Calculated properties

Task: estimate the a test of r2SCAN+U's magnetic order (no splitting calculated) result for trirutile VTa2O6 (remark: not an altermagnet).
Answer: mean altermagnetic spin-splitting energy calculated with the HSE06 hybrid functional 0.000 eV

Q: What does a study of an altermagnet's splitting in HSE06 (with r2SCAN+U's k-mesh correction) give for the molybdenum oxide Mo2O5 [C2/c] (remark: from a coarse k-mesh)?
A: The mean altermagnetic spin-splitting energy calculated with the HSE06 hybrid functional is 0.280 eV.

Q: What does HSE06 give for Co4Fe8V3O30P3 [C2]?
A: The mean altermagnetic spin-splitting energy calculated with the HSE06 hybrid functional is 0.293 eV.

Task: estimate the HSE06 result for the iron indium oxide Fe3InO6 [Pc].
Answer: mean altermagnetic spin-splitting energy calculated with the HSE06 hybrid functional 0.040 eV

Task: estimate the a test of r2SCAN's magnetic order (no splitting calculated) result for CuFeO5As [Pnnm] (remark: not an altermagnet).
Answer: mean altermagnetic spin-splitting energy calculated with the HSE06 hybrid functional 0.000 eV

Q: What does a test of r2SCAN's magnetic order (no splitting calculated) give for the strontium chromium nitride SrCrN2 [I-42d] (remark: not an altermagnet)?
A: The mean altermagnetic spin-splitting energy calculated with the HSE06 hybrid functional is 0.000 eV.

Q: What does a test of r2SCAN+U's magnetic order (no splitting calculated) give for NiVO3 [Cc]?
A: The mean altermagnetic spin-splitting energy calculated with the HSE06 hybrid functional is 0.000 eV.

Q: What does HSE06 give for the iron sulfide FeS [P321]?
A: The mean altermagnetic spin-splitting energy calculated with the HSE06 hybrid functional is 0.058 eV.